r2SCAN meta-GGA gives ZnNbPt2 [P4/mmm] (on the lattice of MgNbPt2) (remark: doubtful) a mean Fermi velocity of 6.180 10⁵ m/s.
DFT-LDA predicts that RuCu3 [Cmmm] (remark: doubtful) has a mean Fermi velocity of 5.409 10⁵ m/s.
LDA+SOC gives Ir3Ru [Pm-3m] (remark: doubtful) a mean Fermi velocity of 5.907 10⁵ m/s.
HSE06 hybrid DFT predicts that Sc2RuPt [P4/mmm] (remark: doubtful) has a mean Fermi velocity of 6.821 10⁵ m/s.
WC predicts that PtAg3 [Pm-3m] has a mean Fermi velocity of 8.446 10⁵ m/s.
LDA (VWN) predicts that Pt2AgZn [P4/mmm] (6 GPa) (remark: doubtful) has a mean Fermi velocity of 9.280 10⁵ m/s.
WC gives Sc2RuIn [P4/mmm] (remark: doubtful) a mean Fermi velocity of 5.397 10⁵ m/s.
DFT-LDA predicts that ordered BaSi0.5Ge0.5 [Amm2] (remark: doubtful) has a mean Fermi velocity of 2.965 10⁵ m/s.
DFT-LDA gives 4H-Au [P63/mmc] (started as P63/mmc) (remark: doubtful) a mean Fermi velocity of 13.45 10⁵ m/s.
r2SCAN+SOC predicts that Ca3Sn [Pm-3m] (remark: doubtful) has a mean Fermi velocity of 1.734 10⁵ m/s.
LDA+SOC predicts that InAl2 [R-3m] (remark: doubtful) has a mean Fermi velocity of 10.64 10⁵ m/s.
DFT (PBEsol) gives Cu3Au-type Pt3Cd (remark: doubtful) a mean Fermi velocity of 3.999 10⁵ m/s.
HSE06 hybrid DFT predicts that Ni2GeSb [P-6m2] has a mean Fermi velocity of 10.45 10⁵ m/s, a shear modulus (Hill average) of 56.69 GPa, a Young's modulus (Hill average) of 149.6 GPa, an elastic constant C11 of 201.7 GPa, an elastic constant C12 of 115.5 GPa and an elastic constant C13 of 109.2 GPa.
HSE03 predicts that BaNi [P63/mmc] (remark: doubtful) has a mean Fermi velocity of 4.184 10⁵ m/s.
rSCAN predicts that Ga3Al [Pm-3m] (remark: doubtful) has a mean Fermi velocity of 12.33 10⁵ m/s.
HSE03 predicts that TiTaMoAl [F-43m] (remark: doubtful) has a mean Fermi velocity of 2.672 10⁵ m/s.
TPSS gives iron monosilicide (FeSi) [Pm-3m] (+2% biaxial strain in (110), no Poisson relaxation) (remark: doubtful) a mean Fermi velocity of 1.655 10⁵ m/s.
vdW-DF predicts that Sc2TeS [R3m] has a mean Fermi velocity of 2.480 10⁵ m/s.
HSE06 hybrid DFT gives ScInGaAl [Pmmm] (remark: doubtful) a mean Fermi velocity of 6.233 10⁵ m/s.
r2SCAN meta-GGA gives Ir2InPb [P4/mmm] (on the lattice of Ir2InGa) (remark: doubtful) a mean Fermi velocity of 8.322 10⁵ m/s.
optPBE-vdW predicts that MgScPtRh [F-43m] has a mean Fermi velocity of 4.283 10⁵ m/s, a shear modulus (Hill average) of 34.86 GPa, a Young's modulus (Hill average) of 96.02 GPa, an elastic constant C11 of 148.0 GPa, an elastic constant C12 of 121.8 GPa and an elastic constant C44 of 65.44 GPa.
HSE06 hybrid DFT predicts that HfGaAl2 [P4/mmm] (remark: doubtful) has a mean Fermi velocity of 7.710 10⁵ m/s.
HSE06 hybrid DFT predicts that WMoRh2 [Pmm2] (remark: doubtful) has a mean Fermi velocity of 6.103 10⁵ m/s.
DFT (PBEsol) predicts that ordered AlGe0.5Si0.5 [Cm] (remark: doubtful) has a mean Fermi velocity of 8.859 10⁵ m/s.
vdW-DF-C09 gives hexagonal close-packed iridium (remark: doubtful) a mean Fermi velocity of 5.282 10⁵ m/s.
HSE06 hybrid DFT predicts that AgPd2Sn [P4mm] (remark: doubtful) has a mean Fermi velocity of 7.847 10⁵ m/s.
LDA+SOC gives L12 Ni3Ge (-4.5% (111) biaxial strain) a mean Fermi velocity of 1.636 10⁵ m/s.
WC gives CoW [Pm-3m] (remark: not the ground state; doubtful) a mean Fermi velocity of 2.820 10⁵ m/s.
WC predicts that Sr2Ag [I4/mmm] (keeping the Ba2Ag lattice) has a mean Fermi velocity of 3.978 10⁵ m/s.
DFT (PBEsol) predicts that MgIrP [P-6m2] (remark: doubtful) has a mean Fermi velocity of 6.012 10⁵ m/s.
HISS gives Ti3Te [Pm-3m] (remark: doubtful) a mean Fermi velocity of 3.171 10⁵ m/s.
DFT-LDA gives Sr2PtPd [Fm-3m] (keeping the Ca2PtPd lattice) (remark: doubtful) a mean Fermi velocity of 3.315 10⁵ m/s.